Formula  Symmetry  System  Functional  Remark  E_core − E_core(lowest structure in r2SCAN), Al/P core average [eV/Å]
AlP  No. 216  90° Shockley partial dislocation, Burgers vector 1/6⟨112⟩, line along ⟨110⟩, glide plane (111), core structure: glide set, with the single-period reconstruction, dipole array with cores 19 Å apart  HSE06 on r2SCAN geometries  the same calculation in r2SCAN missed its lab check; the cell has little or no gap, so it may not be converged  0.046